SrPtSn (space group P-62m) was studied in r2SCAN meta-GGA, where its hyperbolic bandwidth equals 0.00 eV and its average interband ε₂ between 800 and 2500 nm equals 25.
MnFe3Ga (space group P21/m) was studied in r2SCAN meta-GGA, where its closest Fe–Fe contact distance equals 2.42 angstrom, its minimum iron–gallium bond distance d_min equals 2.51 angstrom and its minimum manganese–gallium bond distance d_min equals 2.54 angstrom.
Within r2SCAN meta-GGA, tetragonal CoPt4Cu (space group P4/mmm) is found to have an unscreened plasma frequency of 6.15 eV, a Fermi-surface rms average of v_F of 5.27 ×10⁵ m/s, a ρ_0 × λ of 7.41 ×10⁻¹⁶ Ω m², a minimum plasma frequency of 3.63 eV, a maximum plasma frequency of 7.09 eV and a ρ × λ (best axis) of 5.59 ×10⁻¹⁶ Ω m².
Within r2SCAN meta-GGA, V2IrGe (space group P21/m) is found to have an unscreened plasma frequency of 2.82 eV, a Fermi-surface rms average of v_F of 2.73 ×10⁵ m/s, a ρ_0 × λ of 19.1 ×10⁻¹⁶ Ω m², a minimum plasma frequency of 1.93 eV, a maximum plasma frequency of 3.47 eV and a ρ × λ (best axis) of 12.8 ×10⁻¹⁶ Ω m².
Within r2SCAN meta-GGA, Ca2NiIr4Ge3 (space group P-4m2) (remark: metallic, and in good metals electrons carry most of the heat) is found to have a Pugh ratio (K/G) of 3.00, a longitudinal wave velocity of 4.58 km/s, a transverse sound velocity of 2.20 km/s, an average sound velocity of 2.48 km/s, a θ_D of 284 K and a glass limit of κ_lat of 0.74 W/m·K.
Y8Pt3AsTe4 (space group R-3m) was studied in r²SCAN+rVV10, where its occupation n_4d per Y atom equals 2.0, its Y 4d-band center vs. E_F (occupied states) equals -2.92 eV, its occupation n_5d per Pt atom equals 9.0, its Pt 5d-band center vs. E_F (occupied states) equals -3.72 eV, its occupation n_4s per As atom equals 1.5 and its As 4s-band center vs. E_F (occupied states) equals -11.09 eV.
Li2V(CO3)(PO4) (space group P21) was studied in r²SCAN+U, where its m_e* (DOS) equals 17 m_0, its effective density of states in the conduction band at room temperature equals 1.8e+21 cm⁻³, its energy difference from the first conduction band to the next with the same spin equals 0.00 eV, its energy separation to the opposite-spin conduction band minimum equals 1.22 eV, its hole mass equals 10 m_0 and its density of states effective mass of holes equals 7.9 m_0.
tetragonal SrMgAu5 (space group I-4m2) was studied in r2SCAN meta-GGA, where its formation energy equals -0.58 eV/atom.
Within HSE06 hybrid DFT, CsNpTe2 (space group R-3m) is found to have a calculated min. direct gap of 1.66 eV.
Within r²SCAN+rVV10, Cs3K(TeO3)2 (space group P-3m1) is found to have an average Bader volume per Cs atom of 35.6 Å³, an average Bader volume per K atom of 18.7 Å³, an average Bader volume per Te atom of 26.4 Å³ and an average Bader volume per O atom of 18.3 Å³.
rhombohedral Ti5Si (space group R32) was studied in r2SCAN meta-GGA, where its wavelength of the reflectance dip equals 550 nm and its reflectance at the dip equals 56 %.
Within r²SCAN + spin-orbit coupling, monoclinic C6H4ClN3O4 (space group P2_1) is found to have a spin-orbit-induced spin splitting in the valence band of 1 meV and a conduction-electron spin splitting of 0.00 meV.
Within r2SCAN meta-GGA, A15 iron (space group Pm-3n) is found to have an average Bader volume per Fe atom of 12.0 Å³.
cubic RuIn4 (space group Im-3m) was studied in r2SCAN meta-GGA, where its Re(ε) at 633 nm equals 24 and its imaginary part of the dielectric constant at a wavelength of 633 nm equals 18.
Ca2GaBr (space group P21/m) was studied in r²SCAN+rVV10, where its total solar absorptance of an opaque surface equals 59 %, its visible light transmission (VLT) through a 10 nm film equals 39 %, its hyperbolic bandwidth equals 0.00 eV and its average interband ε₂ between 800 and 2500 nm equals 12.
La3IrPt2Sn3 (space group P-62m) was studied in r2SCAN meta-GGA, where its colour parameter L* equals 74, its color coordinate a* equals 5, its b* value equals 0.00 and its CIELAB chroma C* equals 5.
monoclinic CaTi4S8 (space group C2/m) was studied in r2SCAN meta-GGA, where its Bader partial charge averaged over Ca sites equals 1.56 e, its Bader partial charge averaged over Ti sites equals 1.81 e and its Bader partial charge averaged over S sites equals -1.10 e.
Within r2SCAN meta-GGA, the 193Ir Mössbauer spectrum of orthorhombic Y2RhIrSi2 (space group Pmc2_1) is found to have an isomer shift (IS) at the Ir site relative to Ir metal of 0.48 mm/s.
Within r²SCAN+rVV10 shifted to the HSE06 gap, monoclinic C12H10B2N2O2 (space group P2_1/c) is found to have a n(589 nm) at 48° from the a axis of 1.74, a 589 nm refractive index for polarization 18° off the c-axis of 1.95 and a refractive index n_b at 589 nm of 2.03.
Within r²SCAN+rVV10, rhombohedral Rb3VO3Se (space group R3c) is found to have a m_e* (DOS) of 13 m_0, an effective density of states in the conduction band at room temperature of 1.2e+21 cm⁻³, an energy separation to the next conduction band of 0.00 eV, a hole mass of 13 m_0, a density of states effective mass of holes of 18 m_0 and an effective density of states at the valence band edge at room temperature of 2e+21 cm⁻³.
zinc-blende CdS (space group F-43m) was studied in r2SCAN meta-GGA, where its bulk modulus B_0 equals 60 GPa. In experiments on CdS (wurtzite, P63mc), the bulk modulus is 62 GPa (298 K).
Within r2SCAN meta-GGA, monoclinic Zr5W (space group Cm) is found to have a 4d-projected local density of states at the Fermi level per eV per zirconium atom of 1.08 and a 5d-projected local density of states at the Fermi level per eV per tungsten atom of 0.63.
tetragonal BaSrRh2Si2 (space group P4mm) was studied in r²SCAN+rVV10, where its single-crystal elastic constant C11 equals 125 GPa, its single-crystal elastic constant C12 equals 45.4 GPa, its single-crystal elastic constant C13 equals 17.0 GPa, its single-crystal elastic constant C33 equals 30.6 GPa, its single-crystal elastic constant C44 equals 15.1 GPa and its single-crystal elastic constant C66 equals 69.7 GPa.
YVFe4 (space group F-43m) was studied in r2SCAN meta-GGA, where its density of states at the Fermi energy equals 0.71 per eV per atom.
Within r²SCAN shifted to the HSE06 gap, cubic Ca6GeO8 (space group Fm-3m) is found to have a photon energy hν at the 10 per micron onset of direct absorption of 6.14 eV, a direct absorption coefficient at 589 nm of 0.00 per μm and an ideal solar conversion efficiency of a 0.5 micron thick PV cell without phonon-assisted absorption of 0.0 %.
Within r²SCAN+U, rhombohedral Li2NiCr3O8 (space group R-3m) is found to have a cell volume per atom of 9.8 Å³ per atom.
MgNi5P3 (space group Cmcm) was studied in r2SCAN meta-GGA, where its volume-normalized absorption cross section of a small nanosphere in water (400–700 nm) equals 20 μm²/μm³ and its volume-normalized absorption cross section of a small nanosphere in water (700–1350 nm) equals 5.2 μm²/μm³.
Within r2SCAN meta-GGA, PtCu4Au4 (space group I4/mmm) is found to have an intensity reflection coefficient at 450 nm of 55 %, an intensity reflection coefficient at 550 nm of 63 %, an intensity reflection coefficient at 633 nm of 67 % and an intensity reflection coefficient at 650 nm of 69 %.
Within r2SCAN meta-GGA, tetragonal Ta2Co2GaSb (space group I-42d) is found to have a m_e* (DOS) of 2.1 m_0, an effective density of states in the conduction band at room temperature of 7.7e+19 cm⁻³, an energy separation to the next conduction band of 0.00 eV, a hole mass of 1.0 m_0, a density of states effective mass of holes of 1.8 m_0 and an effective density of states at the valence band edge at room temperature of 6.1e+19 cm⁻³.
monoclinic Y2CuAu (space group P2_1/m) was studied in r2SCAN meta-GGA, where its density of states at the Fermi energy equals 0.74 per eV per atom.
hexagonal MgZrSe2 (space group P6_3/mmc) was studied in r2SCAN meta-GGA, where its bulk modulus B_0 equals 90 GPa.
cubic Y2MgIn (space group Fm-3m) was studied in r2SCAN meta-GGA, where its unscreened plasma frequency equals 2.84 eV, its Fermi-surface rms average of v_F equals 3.51 ×10⁵ m/s and its ρ_0 × λ equals 22.6 ×10⁻¹⁶ Ω m².